Calculated properties

compound & symmetry & system & theory & remark & result \\
\hline
trigonal Mg$_3$HgS$_2$Te$_2$ & P3m1 & - & LDA & - & formation energy -0.9 eV per atom \\
orthorhombic BaGeF$_4$ & Amm2 & - & SG4 & - & wavenumber of the lowest-lying optical phonon at the Brillouin zone centre (negative if imaginary) 69.88 cm^-1; average electronic part of the relative permittivity 2.630; isotropically averaged refractive index n(λ → ∞) 1.622 \\
SiTeH2 & Cm & - & DSH & - & calculated direct gap E$_g$,dir 2.941 eV \\
orthorhombic Os$_6$Mo$_2$CrSi$_3$ & Immm & - & PBEsol & - & Debye temperature Θ$_D$ from the average sound velocity 317.7 K \\
tetragonal MoTi$_2$Cd & P4/mmm & - & PBEsol & - & atomic volume 17 Å^3/atom \\
monoclinic VCdMgO$_4$ & Cm & - & MACE-MPA-0 (machine-learned potential) & doubtful: the cell and its end members may not have kept one structure & excess enthalpy over a mechanical mixture of C2/m Mg$_2$VO$_4$ and C2/m Cd$_2$VO$_4$ 18.91 meV per atom \\
rhombohedral SnBi$_2$SrO$_6$ & R3 & at 4 GPa & r2SCAN & - & static relative permittivity 37 \\
hexagonal ordered ScSe$_{0.5}$S$_{0.5}$ & P6$_3$/mmc & - & r²SCAN+rVV10 & - & atomic volume 19 Å^3/atom \\